A neutral Mo interstitial in Mo3ReS8 (Pmm2) (24-atom cell, from the pure elements) was studied in DFT-LDA (remark: doubtful: it includes the strain energy of another functional's geometry), where its ΔEf equals 1.49 eV.
Within EAM (force field), the (100) surface of FeNi6 (C2/m) (4.1 Å film) is found to have a γ_surf of 1.95 J/m2.
Within WC, Ga2AlBN2P2 (Pm) (remark: doubtful: it includes the strain energy of another functional's geometry) is found to have a mixing energy relative to GaAlNP and GaBNP in the Pmn21 structure of 64.84 meV per atom.
GaBN2 (P3m1) was studied in r2SCAN meta-GGA, where its mean atomic volume equals 8.6 Å³/atom.
Within PBE+D3(BJ), a sheet of gamma-GaSe (R3m) (1 layer) is found to have an E_form of -0.50 eV per atom.
Within RPBE, a P dopant on a Si site in ordered Sn0.25Ge0.625Si0.125 (I-4) (site fraction 1/4) (remark: doubtful: it includes the strain energy of another functional's geometry) is found to have a substitution energy of 0.29 eV.
Mn2CoNi (P4/mmm) was studied in DFT (PBEsol), where its longitudinal acoustic velocity (polycrystalline average) equals 6.062 km/s, its vt (polycrystal) equals 3.274 km/s and its Debye characteristic temperature from elastic data equals 481.7 K.
The (1 1 0) facet of In4Cu (Ccce) (thickness t = 10.9 Å) was studied in DFT-LDA (remark: doubtful: it includes the strain energy of another functional's geometry), where its γ_surf equals 0.71 J/m2.
CuGaTe2 (R3m) was studied in vdW-DF-cx (remark: doubtful: the average over energy may be far from the value at the Fermi level itself, and can even change the other way), where its near-Fermi-level density of states (DOS, window half-width ≈ 0.4 eV) equals 0.196 states/eV per atom.
Within DFT (PBE), a two-dimensional structure of MoReW2O8 (remark: doubtful) is found to have a near-Fermi-level density of states (DOS, window half-width ≈ 0.4 eV) of 0.275 states/eV per atom.
Within DFT (PBE), the (110) surface of ZnTe (F-43m) (6.6 Å film) is found to have an electron affinity χ of 3.57 eV. In the lab, ZnTe (cubic, F-43m) shows an electron affinity of 3.5 eV.
ordered NiGe0.25Si0.75 (R3) was studied in DFT (PBEsol), where its near-Fermi-level density of states (DOS, window half-width ≈ 0.4 eV) equals 0.382 states/eV per atom.
InGa2P2As (Imm2) was studied in DFT (PBEsol), where its mean atomic volume equals 22.5 Å³/atom.
A two-dimensional structure of GeSe2 (P-3m1) (layer number N = 1) was studied in MACE-MPA-0 (machine-learned potential) (remark: doubtful: it includes the strain energy of another functional's geometry), where its E_form equals -0.13 eV per atom.
tetragonal rutile VO2 was studied in HSE03, where its magnetic moment equals 0.33 μB/atom.
BiKO3 (R-3c) was studied in MACE-MPA-0+D3(BJ) (machine-learned potential), where its highest Γ-point phonon frequency of the simulation cell equals 654.0 cm-1.
Within DFT (PBE), a neutral vacancy on the H sublattice in tetragonal CsHF2 (vs. pure elements, 32 atoms/cell) is found to have a ΔEf of 3.56 eV.
Within DFT (PBEsol), the (1 0 0) facet of ThCr2Si2-type Co2ScSi2 (thickness t = 3.7 Å) is found to have a WF of 4.52 eV.
The (1 0 0) facet of ordered Zr0.5Ti0.5Si (Pmn21) (thickness t = 5.6 Å) was studied in DFT (PBE), where its WF equals 3.63 eV.
Within PBE+D3(BJ), a two-dimensional structure of CdI2-type VTe2 (layer count 3) is found to have an average nearest-neighbor distance of 2.674 Å, a height difference Δz between the highest and lowest atoms of 16.36 Å and an average spacing between adjacent layers of 6.442 Å.
A Pt dopant on a Co site in B20 CoGe (site fraction 1/16) was studied in SevenNet-0 (machine-learned potential), where its substitution energy equals 0.15 eV.
Zn2CdMgO4 (P3m1) was studied in DFT (PBEsol), where its a-axis length equals 3.309 Å and its c-axis lattice parameter equals 10.86 Å.
Within PBE+D3(BJ), the (11-20) surface of rhombohedral Bi (R-3m) (13.6 Å film) (remark: doubtful: it includes the strain energy of another functional's geometry) is found to have a γ_surf of 0.68 J/m2. Measurements on Bi (phase not stated) find a mean surface energy of 0.5 J/m² (513 K).
Within DFT (PBE), SnMg2GeO6 (R3) is found to have a G_VRH of 80.59 GPa, a Young's modulus (Voigt–Reuss–Hill average) of 204.7 GPa, a highest Γ-point phonon frequency of the simulation cell of 628.1 cm-1, a mixing energy relative to MgSnO3 and MgGeO3 in the R-3 structure of 11.26 meV per atom, a Poisson's ratio from the Hill-averaged bulk and shear moduli of 0.270 and a longitudinal acoustic velocity (polycrystalline average) of 7.062 km/s.
Within DFT (PBE), a neutral Au vacancy (4-fold site) in CsAuBr3 perovskite (I4/mmm) (30-atom cell) is found to have a mean outward NN displacement Δr around the defect of 0.419 Å and a max. displacement of host atoms of 0.550 Å.
Within DFT (PBEsol), an In dopant on a Cd site (next to 1 F and 3 O) in Cd5LiO3F5 (R3m) (site fraction 1/10) is found to have an a-axis length of 6.667 Å, a c-axis lattice parameter of 16.18 Å, a mean distance between the dopant and its 4 nearest neighbours of 2.085 Å and a relative change in volume per atom of -0.714 %.
A sheet of rhombohedral Bi2Te3 (R-3m) (1 layer) was studied in DFT (PBEsol), where its conduction-band effective mass equals 0.09 m_e.
A S dopant on a N site (site 4 of 6) in AlIn5N6 (P3m1) (site fraction 1/24) was studied in MACE-MPA-0 (machine-learned potential), where its substitution energy equals 0.20 eV.
YAlO3 (R-3c) was studied in r2SCAN meta-GGA, where its a-axis length equals 5.259 Å, its c-axis lattice parameter equals 12.63 Å, its density equals 5.396 g/cc, its average nearest-neighbor distance equals 1.959 Å and its closest atom–atom distance equals 1.887 Å. When YAlO3 (orthorhombic perovskite, Pnma) is measured, the density is 5.35 g/cm³.
Within PBE+D3(BJ), a P dopant on a Te site (site 1 of 4) in WSTe (P3m1) (site fraction 1/12) is found to have a substitution energy of -0.02 eV.
The (1 1 1) facet of L12 ZnPt3 (Pm-3m) (thickness t = 4.5 Å) was studied in PET-OMat-S (machine-learned potential), where its γ_surf equals 1.42 J/m2.
Within DFT (PBE), a C dopant on a N site (site 2 of 5) in Al2Sc2YN5 (R3m) (6.67% C doping) is found to have an a-axis length of 3.153 Å, a c-axis lattice parameter of 38.37 Å, a mean distance between the dopant and its 6 nearest neighbours of 2.322 Å and a relative change in volume per atom of 0.750 %.